We ran r2SCAN on Al on Mg's site next to B on Mg's site in MgO (space group Fm-3m) (charge +2, Cs symmetry) and found that its B–O separation averaged over 3 neighbours of the defect's boron atom (78-site supercell, single-k-point sampling) is 1.407 Å, its Al–O separation averaged over 4 neighbours of the defect's aluminum atom (78-site supercell, single-k-point sampling) is 1.948 Å and its total magnetic moment (spin contribution) is 0 Bohr magnetons.